Q: What does transition-state theory on HSE06-D3(BJ)//r²SCAN+rVV10 with a CCSD(T) cluster correction give for the etch step (*O)3SiF + Cl2(g) → (*O)2SiClF + *OCl (Cl2 breaking the Si-O back bond) on SiO2 (amorphous, OH surface density 4.1/nm²) (at the silicon atom that originally has one 1.58 Å Si-F bond and 1.60, 1.61 and 1.63 Å Si-O bonds, losing the 1.63 Å bond, 1.45 nm² per cell) (remark: r2SCAN+rVV10 missed its lab check on barriers; a lower path may exist; one patch of a glass that a learned potential made; one site of one small amorphous model; the reference surface relaxed to a lower form; the surface is metastable, as it has a lower form)?
A: The log10 of the rate of crossing the barrier in s⁻¹ (from the gas at 1 Torr, per free site, 25 °C) is -55.8, the log10 of the rate of crossing the barrier in s⁻¹ (from the gas at 1 Torr, per free site, 250 °C) is -30.7, the log10 of the rate of crossing the barrier in s⁻¹ (from the gas at 1 Torr, per free site, 600 °C) is -17.3, the log10 of the rate constant of crossing the barrier in s⁻¹ (from the adsorbed state, 25 °C) is -52.7, the log10 of the rate constant of crossing the barrier in s⁻¹ (from the adsorbed state, 250 °C) is -24.8 and the log10 of the rate constant of crossing the barrier in s⁻¹ (from the adsorbed state, 600 °C) is -10.0.

Task: estimate the transition-state theory on RPBE//r²SCAN+rVV10 result for the etch step (*Ge)2(*SiH)Ge(OH) + H2O(g) → (*Ge)(*SiH)Ge(OH)2 + *GeH (H2O breaking the Ge-Ge back bond) on (100) surface of Si0.5Ge0.5 in the 2×1 reconstruction with one H at each end of every dimer (computational cell spanning 1.22 nm² in the surface plane) (remark: r2SCAN+rVV10 missed its lab check on barriers; one random arrangement of the alloy).
Answer: log10 of the rate of crossing the barrier in s⁻¹ (from the gas at 1 Torr, per free site, 25 °C) -23.9, log10 of the rate of crossing the barrier in s⁻¹ (from the gas at 1 Torr, per free site, 250 °C) -13.0 and log10 of the rate of crossing the barrier in s⁻¹ (from the gas at 1 Torr, per free site, 600 °C) -7.0

Q: What does transition-state theory on RPBE//r²SCAN+rVV10 give for the etch step H2O2(g) → H2O (near the surface, with no covalent bond to it) + O (on its neighbour Si and the site's own Si), with the surface's Si-Si (the named bond) parted (the first reaction of H2O2 near the Si-Si back bond of (*Si)2SiF2; once the site has reacted with 1 HF) on Si(111) whose top-layer Si atoms each carry one H (simulation cell with a 1.15 nm² cross-section parallel to the surface) (remark: r2SCAN+rVV10 missed its lab check on barriers; another bond may react more easily)?
A: The log10 of the rate of crossing the barrier in s⁻¹ (from the gas at 1 Torr, per free site, 25 °C) is -9.3, the log10 of the rate of crossing the barrier in s⁻¹ (from the gas at 1 Torr, per free site, 250 °C) is -4.6 and the log10 of the rate of crossing the barrier in s⁻¹ (from the gas at 1 Torr, per free site, 600 °C) is -2.0.

Task: estimate the transition-state theory on rev-vdW-DF2//r²SCAN+rVV10 result for the etch step (*N)2(*NH)Si(NH2) + COF2(g) → (*N)2(*NH)SiF + NH2(COF)(g) (COF2 replacing NH2) on NH2/NH-terminated β-Si3N4(0001) (6.0 and 6.0 nm⁻², respectively) (simulation cell with a 1.50 nm² cross-section parallel to the surface) (remark: r2SCAN+rVV10 missed its lab check on barriers; a barrierless path may exist).
Answer: log10 of the rate of crossing the barrier in s⁻¹ (from the gas at 1 Torr, per free site, 25 °C) -1.2, log10 of the rate of crossing the barrier in s⁻¹ (from the gas at 1 Torr, per free site, 250 °C) -0.6, log10 of the rate of crossing the barrier in s⁻¹ (from the gas at 1 Torr, per free site, 600 °C) -0.2, log10 of the rate constant of crossing the barrier in s⁻¹ (from the adsorbed state, 25 °C) 3.1, log10 of the rate constant of crossing the barrier in s⁻¹ (from the adsorbed state, 250 °C) 7.1 and log10 of the rate constant of crossing the barrier in s⁻¹ (from the adsorbed state, 600 °C) 9.2

Task: estimate the transition-state theory on rev-vdW-DF2//r²SCAN+rVV10 result for the reaction HfCl4 → HfCl3* + Cl* (dissociative adsorption) on bare GaAs(110) (1.35 nm² cell) (remark: r2SCAN+rVV10 missed its lab check on barriers).
Answer: log10 of the rate of crossing the barrier in s⁻¹ (from the gas at 1 Torr, per free site, 300 °C) 4.2, log10 of the rate of crossing the barrier in s⁻¹ (from the gas at 1 Torr, per free site, 400 °C) 3.8, log10 of the rate constant of crossing the barrier in s⁻¹ (from the adsorbed state, 100 °C) 6.9, log10 of the rate constant of crossing the barrier in s⁻¹ (from the adsorbed state, 200 °C) 8.1, log10 of the rate constant of crossing the barrier in s⁻¹ (from the adsorbed state, 300 °C) 8.9 and log10 of the rate constant of crossing the barrier in s⁻¹ (from the adsorbed state, 400 °C) 9.5

Task: estimate the transition-state theory on RPBE//r²SCAN+rVV10 result for the etch step (*Ge)3GeF + HF(g) → (*Ge)2GeF2 + *GeH (HF breaking the Ge-Ge back bond) on slab of Ge(111) whose top-layer atoms are each capped with one H (computational cell spanning 1.25 nm² in the surface plane) (remark: r2SCAN+rVV10 missed its lab check on barriers).
Answer: log10 of the rate of crossing the barrier in s⁻¹ (from the gas at 1 Torr, per free site, 25 °C) -28.5, log10 of the rate of crossing the barrier in s⁻¹ (from the gas at 1 Torr, per free site, 250 °C) -15.0, log10 of the rate of crossing the barrier in s⁻¹ (from the gas at 1 Torr, per free site, 600 °C) -7.7 and log10 of the rate constant of crossing the barrier in s⁻¹ (from the adsorbed state, 25 °C) -21.2

Task: estimate the transition-state theory on HSE06-D3(BJ)//r²SCAN+rVV10 result for the etch step NF3(g) → F (on 1 Mg) + NF2 (on 3 Mg and 1 O) (NF3 breaking its N-F bond) on bare MgO(100) (1.41 nm² cell) (remark: not checked against measurements).
Answer: log10 of the rate of crossing the barrier in s⁻¹ (from the gas at 1 Torr, per free site, 25 °C) -19.3, log10 of the rate of crossing the barrier in s⁻¹ (from the gas at 1 Torr, per free site, 250 °C) -10.0, log10 of the rate of crossing the barrier in s⁻¹ (from the gas at 1 Torr, per free site, 600 °C) -4.9, log10 of the rate constant of crossing the barrier in s⁻¹ (from the adsorbed state, 25 °C) -12.4, log10 of the rate constant of crossing the barrier in s⁻¹ (from the adsorbed state, 250 °C) -1.5 and log10 of the rate constant of crossing the barrier in s⁻¹ (from the adsorbed state, 600 °C) 4.3

Task: estimate the transition-state theory on rev-vdW-DF2//r²SCAN+rVV10 result for the reaction H2(g) → H* + H* (dissociative adsorption; H goes to the Ga adatom and H to the Ga rest atom) at an adatom and the nearest rest atom (bare Ga and bare Ga) on clean GaN(0001)-2×2 with Ga adatoms (1.05 nm² cell) (remark: r2SCAN+rVV10 missed its lab check on barriers).
Answer: log10 of the rate of crossing the barrier in s⁻¹ (from the gas at 1 Torr, per free site, 700 °C) 2.6, log10 of the rate of crossing the barrier in s⁻¹ (from the gas at 1 Torr, per free site, 900 °C) 2.8 and log10 of the rate of crossing the barrier in s⁻¹ (from the gas at 1 Torr, per free site, 1100 °C) 3.0

Task: estimate the transition-state theory on rev-vdW-DF2//r²SCAN+rVV10 result for the reaction PH3(g) → PH2* + H* (dissociative adsorption; PH2 goes to the Ge atom and H to the P atom) at the two atoms of one dimer (bare Ge and bare P) on clean Ge(001)-(2×1) surface (cell cross-section 2.56 nm² parallel to the surface) (remark: r2SCAN+rVV10 missed its lab check on barriers).
Answer: log10 of the rate of crossing the barrier in s⁻¹ (from the gas at 1 Torr, per free site, 300 °C) 1.6, log10 of the rate of crossing the barrier in s⁻¹ (from the gas at 1 Torr, per free site, 400 °C) 1.7 and log10 of the rate of crossing the barrier in s⁻¹ (from the gas at 1 Torr, per free site, 500 °C) 1.8

Q: What does transition-state theory on r²SCAN+rVV10 give for the etch step *AlF3 + HCl(g) → *AlF3-Cl + H (on 1 O) (HCl splitting its H-Cl bond) on fluorinated α-Al2O3(0001), with 15.3 bridging F per nm² (simulation cell with a 1.37 nm² cross-section parallel to the surface) (remark: not checked against measurements; a lower path may exist; a surface atom is also pulled from its site)?
A: The log10 of the rate of crossing the barrier in s⁻¹ (from the gas at 1 Torr, per free site, 25 °C) is -70.5, the log10 of the rate of crossing the barrier in s⁻¹ (from the gas at 1 Torr, per free site, 250 °C) is -39.0, the log10 of the rate of crossing the barrier in s⁻¹ (from the gas at 1 Torr, per free site, 600 °C) is -22.2 and the log10 of the rate constant of crossing the barrier in s⁻¹ (from the adsorbed state, 25 °C) is -64.1.

Task: estimate the transition-state theory on HSE06-D3(BJ)//r²SCAN+rVV10 result for the etch step NF3(g) → 2 F (each on 1 W) + NF (on 1 O) (NF3 breaking its N-F bond) on clean (001) facet of m-WO3 (simulation cell with a 1.08 nm² cross-section parallel to the surface) (remark: not checked against measurements).
Answer: log10 of the rate of crossing the barrier in s⁻¹ (from the gas at 1 Torr, per free site, 25 °C) -18.4, log10 of the rate of crossing the barrier in s⁻¹ (from the gas at 1 Torr, per free site, 250 °C) -10.0, log10 of the rate of crossing the barrier in s⁻¹ (from the gas at 1 Torr, per free site, 600 °C) -5.3, log10 of the rate constant of crossing the barrier in s⁻¹ (from the adsorbed state, 25 °C) -11.9, log10 of the rate constant of crossing the barrier in s⁻¹ (from the adsorbed state, 250 °C) -1.5 and log10 of the rate constant of crossing the barrier in s⁻¹ (from the adsorbed state, 600 °C) 4.1

Q: What does transition-state theory on rev-vdW-DF2//r²SCAN+rVV10 give for the reaction Ge2H6(g) → GeH3* + GeH3* (dissociative adsorption) at the two atoms of one dimer (bare Ge and bare Ge) on otherwise hydrogen-covered Ge0.875Sn0.125(001)-(2×1) surface, epitaxially strained to the Ge lattice parameter (−1.9%) (cell cross-section 2.56 nm² parallel to the surface) (remark: r2SCAN+rVV10 missed its lab check on barriers; one random arrangement of the alloy)?
A: The log10 of the rate of crossing the barrier in s⁻¹ (from the gas at 1 Torr, per free site, 300 °C) is -0.6, the log10 of the rate of crossing the barrier in s⁻¹ (from the gas at 1 Torr, per free site, 400 °C) is -0.4, the log10 of the rate of crossing the barrier in s⁻¹ (from the gas at 1 Torr, per free site, 500 °C) is -0.1, the log10 of the rate constant of crossing the barrier in s⁻¹ (from the adsorbed state, 300 °C) is 6.7, the log10 of the rate constant of crossing the barrier in s⁻¹ (from the adsorbed state, 400 °C) is 7.5 and the log10 of the rate constant of crossing the barrier in s⁻¹ (from the adsorbed state, 500 °C) is 8.1.

Q: What does transition-state theory on rev-vdW-DF2//r²SCAN+rVV10 give for the ligand transfer F* + HCOOH → HCOO* + HF, which hands HCOO to a top Ga atom (originally bonded to 3 F and 2 O) on fluorinated β-Ga2O3(010), with 11.6 F per nm² (1.37 nm² cell) (remark: r2SCAN+rVV10 missed its lab check on barriers; a lower path may exist; the barrier may be largely the molecule's release from another site; the saddle may be that of another motion; the surface is metastable, as it has a lower form)?
A: The log10 of the rate of crossing the barrier in s⁻¹ (from the gas at 1 Torr, per free site, 350 °C) is 3.3, the log10 of the rate constant of crossing the barrier in s⁻¹ (from the adsorbed state, 150 °C) is 1.1, the log10 of the rate constant of crossing the barrier in s⁻¹ (from the adsorbed state, 250 °C) is 3.3 and the log10 of the rate constant of crossing the barrier in s⁻¹ (from the adsorbed state, 350 °C) is 4.8.

Q: What does transition-state theory on HSE06-D3(BJ)//r²SCAN+rVV10 give for the ligand transfer F* + BCl3 → Cl* + BFCl2, which hands Cl to the added Al atom (originally bonded to 5 F; already with 2 Cl in place of as many F) on α-AlF3(01-12) with one added AlF3 unit (1.92 nm² cell) (remark: r2SCAN+rVV10 missed its lab check on barriers; a higher saddle may lie on the way; the barrier may be largely the molecule's release from another site)?
A: The log10 of the rate of crossing the barrier in s⁻¹ (from the gas at 1 Torr, per free site, 150 °C) is -4.8, the log10 of the rate of crossing the barrier in s⁻¹ (from the gas at 1 Torr, per free site, 250 °C) is -3.7, the log10 of the rate of crossing the barrier in s⁻¹ (from the gas at 1 Torr, per free site, 350 °C) is -2.9, the log10 of the rate constant of crossing the barrier in s⁻¹ (from the adsorbed state, 150 °C) is -4.0, the log10 of the rate constant of crossing the barrier in s⁻¹ (from the adsorbed state, 250 °C) is -0.6 and the log10 of the rate constant of crossing the barrier in s⁻¹ (from the adsorbed state, 350 °C) is 1.6.

Q: What does transition-state theory on rev-vdW-DF2//r²SCAN+rVV10 give for the ligand transfer F* + AlH(CH3)2 → H* + AlF(CH3)2, which hands H to a top Hf atom (originally bonded to 5 F and 1 O) on non-crystalline HfO2 with 6.7 F atoms per square nanometre (simulation cell with a 1.19 nm² cross-section parallel to the surface) (remark: r2SCAN+rVV10 missed its lab check on barriers; a higher saddle may lie on the way; a lower path may exist; one patch of a glass that a learned potential made; the barrier may be largely the molecule's release from another site; the products lie above the transition state; the surface is metastable, as it has a lower form)?
A: The log10 of the rate of crossing the barrier in s⁻¹ (from the gas at 1 Torr, per free site, 350 °C) is 1.4, the log10 of the rate constant of crossing the barrier in s⁻¹ (from the adsorbed state, 150 °C) is -3.1, the log10 of the rate constant of crossing the barrier in s⁻¹ (from the adsorbed state, 250 °C) is -0.2 and the log10 of the rate constant of crossing the barrier in s⁻¹ (from the adsorbed state, 350 °C) is 1.8.

Task: estimate the transition-state theory on rev-vdW-DF2//r²SCAN+rVV10 result for the ligand transfer F* + GeCl4 → Cl* + GeFCl3, which hands Cl to a top Zr atom (originally bonded to 5 F and 3 O) on F-terminated m-ZrO2(-111) (18.0 F nm⁻²) (simulation cell with a 1.33 nm² cross-section parallel to the surface) (remark: r2SCAN+rVV10 missed its lab check on barriers; a higher saddle may lie on the way; the products lie above the transition state; the starting site has a lower form; the surface is metastable, as it has a lower form).
Answer: log10 of the rate of crossing the barrier in s⁻¹ (from the gas at 1 Torr, per free site, 150 °C) -8.0, log10 of the rate of crossing the barrier in s⁻¹ (from the gas at 1 Torr, per free site, 250 °C) -6.4, log10 of the rate of crossing the barrier in s⁻¹ (from the gas at 1 Torr, per free site, 350 °C) -5.2, log10 of the rate constant of crossing the barrier in s⁻¹ (from the adsorbed state, 150 °C) -0.6, log10 of the rate constant of crossing the barrier in s⁻¹ (from the adsorbed state, 250 °C) 1.7 and log10 of the rate constant of crossing the barrier in s⁻¹ (from the adsorbed state, 350 °C) 3.2